DFT results

At the r2SCAN+rVV10 level, the reaction Ge-O-H* + LaCp3 → Ge-O-La(C5H5)2* + CpH (next cycle's ligand exchange; following O-H* + GeCl4 → O-GeCl3* + HCl and then O-GeCl3* + H2O → O-GeCl2(OH)* + HCl and then O-GeCl2(OH)* + H2O → O-GeCl(OH)2* + HCl and then O-GeCl(OH)2* + H2O → O-Ge(OH)3* + HCl; the grafted Ge is bonded to one O of the surface) on α-cristobalite SiO2(101) surface with 4.9 single silanol groups/nm² (1.63 nm² supercell) (remark: this method missed its lab check on barriers) shows an activation barrier (from the adsorbed state) of 0.62 eV, a transition-state energy (relative to the separated reactants) of -0.85 eV, a reverse barrier (from the adsorbed products) of 0.37 eV and an overall barrier (largest rise from any state to a later one, desorption included) of 1.01 eV.

According to RPBE//r2SCAN+rVV10, the reaction N-H* + HfI4 → N-HfI3* + HI (first ligand exchange) on (0001) surface of β-Si3N4 covered by 6.0 NH2 and 6.0 NH per nm² (1.50 nm² surface cell) (remark: r2SCAN+rVV10 missed its lab check on barriers; a lower path may exist) has an activation barrier (from the adsorbed state) of 0.71 eV.

According to r2SCAN+rVV10, the etch step PF3(g) → F (on 1 Ge) + PF2 (on 1 O) (PF3 breaking its P-F bond) on pristine rutile GeO2(110) (1.07 nm² surface cell) (remark: not checked against measurements; sensitive to the slab's thickness) has an activation barrier (from the adsorbed state) of 0.77 eV, a transition-state energy (relative to the separated reactants) of -0.06 eV, a reverse barrier of 1.45 eV and an overall barrier (largest rise from any state to a later one) of 0.77 eV.

At the r2SCAN+rVV10 level, the etch step *AsH + HBr(g) → Br (on 1 In) + *AsH-H (HBr splitting its H-Br bond; once the site has reacted with 1 HBr) on clean In0.5Ga0.5As(110) surface (1.46 nm² surface cell) (remark: not checked against measurements; a barrierless path may exist; a lower path may exist; the alloy is an ordered stand-in) shows an activation barrier (from the adsorbed state) of 0.81 eV, a transition-state energy (relative to the separated reactants) of 0.09 eV and a reverse barrier of 0.65 eV.

According to rev-vdW-DF2//r2SCAN+rVV10, the reaction CH3* → CH2* + H* (decomposition of an adsorbed fragment; the group's H moves to a surface Ga atom that is two bonds from its site, and its C atom bonds to a surface Sb atom that is bonded to its site) at two bonded surface atoms (Ga-CH3 and Sb-H) on GaSb (110) surface, otherwise clean (1.58 nm² surface cell) (remark: r2SCAN+rVV10 missed its lab check on barriers; a structure isn't fully relaxed) has an activation barrier of 3.01 eV and a reverse barrier of 1.74 eV.

At the rev-vdW-DF2//r2SCAN+rVV10 level, the etch step (*Si)GeCl3 + *Si-Cl → *Si-*Si + GeCl4(g), where the two that stay were already bonded before the step (GeCl4 leaving, with a neighbour's Cl; once the site has reacted with 2 HCl) on (100) surface of Si0.5Ge0.5 in the 2×1 reconstruction with one Cl at each end of every dimer (scission of the 2.45 Å bond at the Ge with starting bonds Ge-Cl 2.15, 2.16, 2.16 Å and Ge-Si 2.45 Å, in-plane cell area 1.22 nm²) (remark: r2SCAN+rVV10 missed its lab check on barriers; a higher saddle may lie on the way; includes the strain of a crowded layer; one random arrangement of the alloy; the saddle covers only part of the step) shows an activation barrier of 1.22 eV and an overall barrier (largest rise from any state to a later one, desorption included) of 1.46 eV.

At the HSE06-D3(BJ)//r2SCAN+rVV10 with a ωB97M-V cluster correction level, the reaction Si-H* + WCl5 → Si-WCl4* + HCl (ligand exchange on a hydrogen-ended surface) on Si(100)-(2×1), with one H on each dimer atom (1.18 nm² cell) (remark: not checked against measurements) shows an activation barrier (from the adsorbed state) of 1.13 eV, a transition-state energy (relative to the separated reactants) of 0.17 eV, a reverse barrier (from the adsorbed products) of 0.58 eV and an overall barrier (largest rise from any state to a later one, desorption included) of 1.13 eV.

According to r2SCAN+rVV10, the reaction F* + SiMe3* → SiMe3F (ligand's removal by a reducing agent's fragment; following SiMe3F → SiMe3* + F*; the grafted Si is bonded to three Co of the surface) on bare Co(0001) (0.84 nm² cell) (remark: not checked against measurements; a lower path may exist) has an activation barrier of 0.99 eV.

According to r2SCAN+rVV10, the etch step SF4(g) → F (on 3 La) + SF3 (on 2 La and 1 O), with the surface's La-O formed (SF4 breaking its S-F bond) on bare hexagonal La2O3(0001) (1.20 nm² cell) (remark: not checked against measurements; no saddle was found; the path starts from an adduct; the saddle covers only a later part of the step) has an activation barrier (from the start of the path) of 0.00 eV.

At the RPBE//r2SCAN+rVV10 level, the reaction GaH(g) + H* → GaH2* (insertion in a surface bond) at a surface N atom on AlN(000-1) surface with hydrogen adatoms (3/4 ML H, 1.00 nm² supercell) (remark: not checked against measurements) shows an activation barrier (from the adsorbed state) of 1.25 eV, a transition-state energy (relative to the separated reactants) of 0.44 eV and a reverse barrier of 1.36 eV.

According to r2SCAN+rVV10, the etch step (*Ge)3Ge(OCH3) + HF(g) → (*Ge)2GeF(OCH3) + *GeH (HF breaking the Ge-Ge back bond) on Ge(111) with one H on each top Ge atom (1.25 nm² surface cell) (remark: this method missed its lab check on barriers) has an activation barrier (from the adsorbed state) of 2.12 eV, a transition-state energy (relative to the separated reactants) of 1.55 eV and a reverse barrier of 1.28 eV.

At the r2SCAN+rVV10 level, the reaction NH2* → NH* + H* (ligand's decomposition on a metal; following NH3 → NH2* + H) on unpassivated Pt(111) surface (1.07 nm² surface cell) (remark: not checked against measurements; its electronic state is in doubt) shows an activation barrier of 1.19 eV and a reverse barrier of 1.06 eV.

At the rev-vdW-DF2//r2SCAN+rVV10 level, the reaction O-H* + ZnMe2 → O-ZnMe* + CH4 (first ligand exchange) on hydroxylated α-Al2O3(0001), with 15.3 bridging OH per nm² (1.37 nm² cell) (remark: r2SCAN+rVV10 missed its lab check on barriers) shows an activation barrier (from the adsorbed state) of 0.75 eV, a transition-state energy (relative to the separated reactants) of 0.22 eV, a reverse barrier (from the adsorbed products) of 1.59 eV and an overall barrier (largest rise from any state to a later one, desorption included) of 0.75 eV.

According to ωB97M-V//r2SCAN+rVV10, the reaction O-H* + InI3 → O-InI2* + HI (first ligand exchange) on OH-covered bixbyite In2O3(111), bridging OH site density 3.4 per nm² (1.78 nm² surface cell) (remark: r2SCAN+rVV10 missed its lab check on barriers; a barrierless path may exist; a lower path may exist; no saddle was found) has an activation barrier (from the adsorbed state) of 2.26 eV.

At the ωB97M-V//r2SCAN+rVV10 level, the ligand transfer F* + BBr3 → Br* + BFBr2, which hands Br to a top Hf atom (originally bonded to 6 F) on amorphous HfF4 (1.39 nm² cell) (remark: r2SCAN+rVV10 missed its lab check on barriers; one site of one small amorphous model) shows an activation barrier (from the start of the path) of 0.02 eV, a transition-state energy (relative to the separated reactants) of -0.37 eV and a reverse barrier (from the adsorbed products) of 0.42 eV.

According to rev-vdW-DF2//r2SCAN+rVV10, the ligand transfer F* + SiCl(CH3)3 → Cl* + SiF(CH3)3, which hands Cl to a top Zr atom (originally bonded to 5 F and 3 O) on fluorinated (-111) facet of m-ZrO2 carrying 18.0 F per square nanometre (1.33 nm² surface cell) (remark: r2SCAN+rVV10 missed its lab check on barriers; a lower path may exist; the starting site has a lower form; the surface is metastable, as it has a lower form) has an activation barrier (from the adsorbed state) of 1.05 eV, a transition-state energy (relative to the separated reactants) of 0.57 eV and a reverse barrier (from the adsorbed products) of 0.94 eV.

At the rev-vdW-DF2//r2SCAN+rVV10 level, the reaction TiCl3* → TiCl2* + Cl* (further dissociation; following TiCl4 → TiCl3* + Cl*; the grafted Ti is bonded to two O of the surface) on clean ZnO(10-10) (wurtzite) (1.34 nm² surface cell) (remark: not checked against measurements) shows an activation barrier of 0.29 eV and a reverse barrier of 0.80 eV.

At the rev-vdW-DF2//r2SCAN+rVV10 level, the reaction N2H4(g) → NH2* + NH2* (dissociative adsorption; NH2 goes to the In adatom and NH2 to the N rest atom) at an adatom and the nearest rest atom (bare In and bare N) on bare InN(000-1)-2×2 surface with In adatoms (1.30 nm² surface cell) (remark: r2SCAN+rVV10 missed its lab check on barriers) shows an activation barrier (from the adsorbed state) of 1.18 eV, a transition-state energy (relative to the separated reactants) of -0.12 eV and a reverse barrier of 2.01 eV.

At the r2SCAN+rVV10 level, the reaction NH3 → NH2* + H* (dissociative adsorption) on unpassivated Ag(111) surface (1.15 nm² surface cell) (remark: this method missed its lab check on barriers) shows an activation barrier (from the adsorbed state) of 2.19 eV, a transition-state energy (relative to the separated reactants) of 1.60 eV and a reverse barrier of 0.82 eV.

At the RPBE//r2SCAN+rVV10 level, the reaction TaCl5 → TaCl4* + Cl* (dissociative adsorption) on clean TiN(100) (1.16 nm² surface cell) (remark: r2SCAN+rVV10 missed its lab check on barriers) shows an activation barrier (from the adsorbed state) of 1.04 eV, a transition-state energy (relative to the separated reactants) of -1.11 eV and a reverse barrier of 0.87 eV.

According to rev-vdW-DF2//r2SCAN+rVV10, the reaction PH2C(CH3)3(g) → PHC(CH3)3* + H* (dissociative adsorption; PHC(CH3)3 goes to the Ga atom and H to the P atom) at two bonded surface atoms (bare Ga and bare P) on pristine GaP(110) (1.25 nm² supercell) (remark: r2SCAN+rVV10 missed its lab check on barriers) has an activation barrier (from the adsorbed state) of 1.25 eV, a transition-state energy (relative to the separated reactants) of 0.11 eV and a reverse barrier of 0.95 eV.

According to ωB97M-V//r2SCAN+rVV10, the reaction Cl* + H* → HCl(g) (recombinative desorption) at two bonded surface atoms (In-Cl and P-H) on otherwise clean InP(110) (1.47 nm² cell) (remark: r2SCAN+rVV10 missed its lab check on barriers) has an activation barrier of 1.65 eV, a reverse barrier (from the adsorbed products) of 0.46 eV and an overall barrier (largest rise from any state to a later one, desorption included) of 1.65 eV.

According to HSE06-D3(BJ)//r2SCAN+rVV10, the reaction H* + H* → H2(g) (recombinative desorption) at an adatom and the nearest rest atom (Ge-H and Sn-H) on Ge(111)-2×2 adatom surface, otherwise clean (1.66 nm² surface cell) (remark: r2SCAN+rVV10 missed its lab check on barriers) has an activation barrier of 1.26 eV and a reverse barrier (from the adsorbed products) of 1.06 eV.

According to PBE0-D3(BJ) on r2SCAN+rVV10 geometries, the reaction Ge-Ge + H2O → Ge-OH + H-Ge of one molecule with one Ge-Ge bond in a-GeSe (for one 2.56 Å bond taken as typical, between an attacked Ge with 1 Se and 2 Ge nearest neighbours and a leaving Ge with 1 Se and 3 Ge at 98°, 128° and 132° to the bond) (remark: barely checked against measurements; a learned potential made the glass; other bonds change too; probably about 0.2 eV too low, to judge by coupled cluster on molecules; includes the molecule's move from another atom, where it may react more easily; the attacked bond doesn't fully break) has an activation barrier (from the molecule's lowest state beside the bond) of 1.81 eV.